DFT results

GGA-PBEsol run on Br2GeI2In2 in C2/m, using the In2SnBr2I2 cell parameters (remark: without LO-TO splitting) finished: top optical phonon = 130 cm-1
r²SCAN run on SSe2TeZn4 in Pmm2 finished: energy of formation = -0.78 eV/atom
r2SCAN+D3(BJ) run on AuRhF4 in Cmmm finished: density = 6.835 g/cm³, mean distance to the nearest neighbour = 2.053 Å, lattice constant a = 7.638 Å, lattice constant b = 7.895 Å, lattice constant c = 3.028 Å, mean distance from the Au site to its 6 nearest neighbours = 2.469 Å
MACE-MPA-0 (machine-learned potential) run on C2N3Ru2W3 in P-6m2 (remark: without LO-TO splitting) finished: top optical phonon = 450 cm-1
HSE06+D3(BJ) run on C5H3ClN2O2 in P1 finished: theoretical smallest direct gap = 4.028 eV
GGA-PBEsol run on Ga3B2P5 in Imm2 finished: transverse speed of sound in a polycrystal = 4.387 km/s, elastic Debye temperature = 570.0 K
GGA-PBEsol run on Na3AgI3Br in Pm-3m finished: energy of formation = -1.18 eV/atom
r²SCAN run on AlGaNP in P1, uniaxial strain ∥ [100]: +0.75% (remark: without LO-TO splitting) finished: top optical phonon = 673 cm-1